r²SCAN+rVV10 gives Zr$_{3}$GeTe$_{3}$ [I4$_{1}$32] a g(E$_{F}$) of 0.39 per eV per atom.

r2SCAN meta-GGA predicts that AcReN2H [P4/mmm] has a calculated band-gap energy of 0.00 eV.